Formula, System, Method, Remark, Result
"organosilicate glass (SiCOH) in porous form (methyl:Si = 2:3, cell formula Si27C18O45H54)", one CO2 molecule, r2SCAN on r2SCAN+rVV10 geometries, "not checked against measurements; the glass is a bond-switching model; in some cells the gas only turns or shifts at the saddle, or the top is approximate, as no saddle converged, or a lower path may be missing, or one of the path's saddles is unconfirmed, so the barrier may be too low", "barrier to permeation (highest point of the easiest path through the glass, relative to the free gas, median over 5 cells) -0.04 eV; barrier to diffusion (highest point of the easiest path through the glass, relative to the lowest site, median over 5 cells) 0.14 eV"
amorphous SiBCN with 8% H (modelled as Si28B24N54C8H10), "one H2 molecule, at one cell's bottleneck, in a ring of 5 Si, 2 B and 7 N atoms, centred 1.68 Å from the nearest atom of the undisturbed glass, closest contact H to H 1.81 Å", r2SCAN on r2SCAN+rVV10 geometries, "not checked against measurements; the glass is a bond-switching model; for the intact gas, which may also react with the glass", "barrier to permeation (highest point of the easiest path through the glass, relative to the free gas) 0.46 eV; barrier to diffusion (highest point of the easiest path through the glass, relative to the lowest site) 0.52 eV"
amorphous hydrogenated carbon (a-C:H) containing 36 at.% hydrogen (C96H54 model), one NH3 molecule, rev-vdW-DF2 on r2SCAN+rVV10 geometries, "not checked against measurements; the glass is a bond-switching model; for the intact gas, which may also react with the glass", "barrier to permeation (highest point of the easiest path through the glass, relative to the free gas, median over 5 cells) 1.63 eV; barrier to diffusion (highest point of the easiest path through the glass, relative to the lowest site, median over 5 cells) 1.97 eV"
phosphosilicate glass with one P to eight Si (modelled as Si32P4O74), "one Kr atom, at one cell's bottleneck, in a ring of 7 Si, 2 P and 9 O atoms, centred 1.93 Å from the nearest atom of the undisturbed glass, closest contact Kr to O 2.66 Å", rev-vdW-DF2 on r2SCAN+rVV10 geometries, not checked against measurements; the glass is a bond-switching model, "barrier to permeation (highest point of the easiest path through the glass, relative to the free gas) 1.89 eV; barrier to diffusion (highest point of the easiest path through the glass, relative to the lowest site) 2.10 eV"
hydrogenated amorphous SiC with 42 atomic percent hydrogen (simulated as Si40C44H60), "one Kr atom, in the limiting constriction of one cell, whose centre lies 1.64 Å from the nearest atom of the undistorted network, shortest contact 2.08 Å for Kr···H", rev-vdW-DF2 on r2SCAN+rVV10 geometries, not checked against measurements; the glass is a bond-switching model, "barrier to permeation (highest point of the easiest path through the glass, relative to the free gas) 2.00 eV; barrier to diffusion (highest point of the easiest path through the glass, relative to the lowest site) 1.72 eV"
densified SiO2 glass, "one N2 molecule, one amorphous cell, at its Si8O8 ring bottleneck, nearest atom 1.66 Å from the center in the gas-free matrix, minimum penetrant–matrix distance N–O 2.49 Å", PBE0-D3(BJ) on r2SCAN+rVV10 geometries, not checked against measurements; the glass is a bond-switching model, "barrier to permeation (highest point of the easiest path through the glass, relative to the free gas) 1.81 eV; barrier to diffusion (highest point of the easiest path through the glass, relative to the lowest site) 1.92 eV"
borophosphosilicate glass with three B and two P to 14 Si (modelled as Si28B6P4O75), "one NO molecule, at one cell's bottleneck, in a ring of 5 Si, 1 B, 1 P and 7 O atoms, centred 2.21 Å from the nearest atom of the undisturbed glass, closest contact N to B 2.52 Å", r2SCAN+rVV10, not checked against measurements; the glass is a bond-switching model; the search can miss sites where the gas takes an electron or reacts, "barrier to permeation (highest point of the easiest path through the glass, relative to the free gas) 0.39 eV; barrier to diffusion (highest point of the easiest path through the glass, relative to the lowest site) 0.74 eV; zero-point correction to the barrier to permeation 0.05 eV"
"hydrogenated amorphous silicon nitride (a-SiN:H, 20 at.% H, Si44N62H26 supercell)", "one H2O molecule, at the migration bottleneck of one glass model, centred 0.76 Å from the nearest atom before gas insertion, tightest contact 1.76 Å from guest H to host H", r2SCAN on r2SCAN+rVV10 geometries, "not checked against measurements; the glass is a bond-switching model; for the intact gas, which may also react with the glass; the gas reacts beyond the saddle", "barrier to permeation (highest point of the easiest path through the glass, relative to the free gas) 2.85 eV; barrier to diffusion (highest point of the easiest path through the glass, relative to the lowest site) 3.55 eV"
a-BN (sp²), "one Ne atom, one amorphous cell, at its B8N8 ring bottleneck, nearest atom 2.15 Å from the center in the gas-free matrix, minimum penetrant–matrix distance Ne–N 2.33 Å", r2SCAN+rVV10, not checked against measurements; the glass is a bond-switching model, "barrier to permeation (highest point of the easiest path through the glass, relative to the free gas) 0.63 eV; barrier to diffusion (highest point of the easiest path through the glass, relative to the lowest site) 0.77 eV; zero-point correction to the barrier to permeation 0.03 eV"
amorphous SiO2 with one OH group per six Si atoms (Si36O75H6 model), "one He atom, in the limiting constriction of one cell, whose centre lies 2.49 Å from the nearest atom of the undistorted network, shortest contact 2.55 Å for He···O", r2SCAN+rVV10, not checked against measurements; the glass is a bond-switching model, "barrier to permeation (highest point of the easiest path through the glass, relative to the free gas) 0.05 eV; barrier to diffusion (highest point of the easiest path through the glass, relative to the lowest site) 0.10 eV; zero-point correction to the barrier to permeation 0.03 eV"
fluorosilicate glass (SiOF) with 7% F (modelled as Si36F8O68), "one Kr atom, at one cell's bottleneck, in a ring of 8 Si and 8 O atoms, centred 2.41 Å from the nearest atom of the undisturbed glass, closest contact Kr to O 2.83 Å", r2SCAN+rVV10, not checked against measurements; the glass is a bond-switching model, "barrier to permeation (highest point of the easiest path through the glass, relative to the free gas) 0.71 eV; barrier to diffusion (highest point of the easiest path through the glass, relative to the lowest site) 1.02 eV; zero-point correction to the barrier to permeation 0.01 eV"
organosilicate glass (SiCOH) with 25% of its bridges as Si-CH2-Si (Si32C16O48H32 model), "one triplet O2 molecule, site: one cell's bottleneck, ring: 7 Si, 1 C, 6 O, center to nearest atom of undisturbed glass: 2.02 Å, shortest contact: O–H 2.19 Å", r2SCAN on r2SCAN+rVV10 geometries, not checked against measurements; the glass is a bond-switching model; the search can miss sites where the gas takes an electron or reacts, "barrier to permeation (highest point of the easiest path through the glass, relative to the free gas) 1.00 eV; barrier to diffusion (highest point of the easiest path through the glass, relative to the lowest site) 1.10 eV"
HfSiO4 (amorphous), "one He atom, bottleneck of one cell, ring = 3 Hf + 2 Si + 5 O, d(bottleneck center–nearest atom) = 2.01 Å in the unperturbed host, guest–host d_min = 2.28 Å for He···O", r2SCAN on r2SCAN+rVV10 geometries, not checked against measurements; a learned potential made the glass, "barrier to permeation (highest point of the easiest path through the glass, relative to the free gas) 0.53 eV; barrier to diffusion (highest point of the easiest path through the glass, relative to the lowest site) 0.51 eV"
amorphous SiOCN with 11% H (modelled as Si40O40N18C10H14), one Ar atom, PBE0-D3(BJ) on r2SCAN+rVV10 geometries, not checked against measurements; the glass is a bond-switching model, "barrier to permeation (highest point of the easiest path through the glass, relative to the free gas, median over 5 cells) 1.00 eV; barrier to diffusion (highest point of the easiest path through the glass, relative to the lowest site, median over 5 cells) 1.27 eV"
amorphous Si2N2O, "one H2O molecule, at one cell's bottleneck, in a ring of 7 Si, 6 N and 1 O atoms, centred 0.96 Å from the nearest atom of the undisturbed glass, closest contact H to O 1.38 Å", PBE0-D3(BJ) on r2SCAN+rVV10 geometries, "not checked against measurements; a learned potential made the glass; for the intact gas, which may also react with the glass", "barrier to permeation (highest point of the easiest path through the glass, relative to the free gas) 2.67 eV; barrier to diffusion (highest point of the easiest path through the glass, relative to the lowest site) 3.06 eV"
organosilicate glass (SiCOH) with one methyl group to three Si (modelled as Si30C10O55H30), "one triplet O2 molecule, at one cell's bottleneck, centred 1.83 Å from the nearest atom of the undisturbed glass, closest contact O to H 2.46 Å", PBE0-D3(BJ) on r2SCAN+rVV10 geometries, not checked against measurements; the glass is a bond-switching model; the search can miss sites where the gas takes an electron or reacts, "barrier to permeation (highest point of the easiest path through the glass, relative to the free gas) 0.02 eV; barrier to diffusion (highest point of the easiest path through the glass, relative to the lowest site) 0.18 eV"
OSG network (SiCOH) of composition Si22C22O33H66 with as many CH3 groups as silicon atoms, "one triplet O2 molecule, in the limiting constriction of one cell, whose centre lies 2.02 Å from the nearest atom of the undistorted network, shortest contact 2.43 Å for O···H", r2SCAN+rVV10, not checked against measurements; the glass is a bond-switching model; the search can miss sites where the gas takes an electron or reacts; a lower path may be missing, "barrier to permeation (highest point of the easiest path through the glass, relative to the free gas) 0.07 eV; barrier to diffusion (highest point of the easiest path through the glass, relative to the lowest site) 0.32 eV; zero-point correction to the barrier to permeation 0.03 eV"
"amorphous Si36N22C28H54 (SiCN:H, [H] = 39 at.%)", "one Ne atom, one cell's bottleneck, 13 Si/10 C/3 N ring, center 2 Å from nearest pristine-glass atom, min. contact 2.12 Å (Ne–H)", r2SCAN on r2SCAN+rVV10 geometries, not checked against measurements; the glass is a bond-switching model, "barrier to permeation (highest point of the easiest path through the glass, relative to the free gas) 0.23 eV; barrier to diffusion (highest point of the easiest path through the glass, relative to the lowest site) 0.28 eV"
H-free amorphous silicon oxycarbide with 9 at.% C (Si42C10O64 model), "one Cl2 molecule, one amorphous cell, at its Si9O9 ring bottleneck, nearest atom 2.43 Å from the center in the gas-free matrix, minimum penetrant–matrix distance Cl–O 2.63 Å", PBE0-D3(BJ) on r2SCAN+rVV10 geometries, "not checked against measurements; the glass is a bond-switching model; for the intact gas, which may also react with the glass", "barrier to permeation (highest point of the easiest path through the glass, relative to the free gas) 0.61 eV; barrier to diffusion (highest point of the easiest path through the glass, relative to the lowest site) 1.19 eV"
hydrogenated amorphous silicon carbonitride (SiCN:H) with 21% H (modelled as Si46N32C26H28), "one He atom, at one cell's bottleneck, in a ring of 8 Si, 4 C and 4 N atoms, centred 1.65 Å from the nearest atom of the undisturbed glass, closest contact He to H 1.86 Å", r2SCAN+rVV10, not checked against measurements; the glass is a bond-switching model, "barrier to permeation (highest point of the easiest path through the glass, relative to the free gas) 0.48 eV; barrier to diffusion (highest point of the easiest path through the glass, relative to the lowest site) 0.53 eV; zero-point correction to the barrier to permeation 0.05 eV"
HfO2 (amorphous), "one H2 molecule, one amorphous cell, at its Hf4O4 ring bottleneck, nearest atom 1.28 Å from the center in the gas-free matrix, minimum penetrant–matrix distance H–O 1.48 Å", rev-vdW-DF2 on r2SCAN+rVV10 geometries, "not checked against measurements; a learned potential made the glass; bonds of the glass change; for the intact gas, which may also react with the glass", "barrier to permeation (highest point of the easiest path through the glass, relative to the free gas) 2.61 eV; barrier to diffusion (highest point of the easiest path through the glass, relative to the lowest site) 2.17 eV"
amorphous AlN, "one He atom, at one cell's bottleneck, in a ring of 4 Al and 4 N atoms, centred 1.26 Å from the nearest atom of the undisturbed glass, closest contact He to Al 2.00 Å", r2SCAN on r2SCAN+rVV10 geometries, not checked against measurements; a learned potential made the glass; bonds of the glass change, "barrier to permeation (highest point of the easiest path through the glass, relative to the free gas) 2.70 eV; barrier to diffusion (highest point of the easiest path through the glass, relative to the lowest site) 2.39 eV"
Si52N56H16 supercell representing Si-rich amorphous SiN:H with 13 at% H, "one H2O molecule, diffusion bottleneck in a single cell, Si8N6 ring, centred 1.73 Å from the closest atom of the pristine glass, closest contact H···H at 1.19 Å", r2SCAN on r2SCAN+rVV10 geometries, "not checked against measurements; the glass is a bond-switching model; for the intact gas, which may also react with the glass", "barrier to permeation (highest point of the easiest path through the glass, relative to the free gas) 4.43 eV; barrier to diffusion (highest point of the easiest path through the glass, relative to the lowest site) 4.82 eV"
ZrSiO4 (amorphous), "one He atom, bottleneck of one cell, ring = 3 Zr + 4 Si + 7 O, d(bottleneck center–nearest atom) = 1.59 Å in the unperturbed host, guest–host d_min = 2.08 Å for He···O", r2SCAN+rVV10, this method missed its lab check on average over such films; a learned potential made the glass, "barrier to permeation (highest point of the easiest path through the glass, relative to the free gas) 0.90 eV; barrier to diffusion (highest point of the easiest path through the glass, relative to the lowest site) 0.94 eV; zero-point correction to the barrier to permeation 0.06 eV"
Si4O5N2 (amorphous), one triplet O2 molecule, r2SCAN on r2SCAN+rVV10 geometries, not checked against measurements; a learned potential made the glass; the search can miss sites where the gas takes an electron or reacts, "barrier to permeation (highest point of the easiest path through the glass, relative to the free gas, median over 5 cells) 1.50 eV; barrier to diffusion (highest point of the easiest path through the glass, relative to the lowest site, median over 5 cells) 1.58 eV"